Simulation summary

According to PBEsol, As2AuPd4Sn (Immm, No. 71) (remark: doubtful: the cell and its end members may not have kept one structure) has an excess enthalpy over a mechanical mixture of Immm Au5SnAs2 and Immm Pd5SnAs2 of -0.378 meV/atom.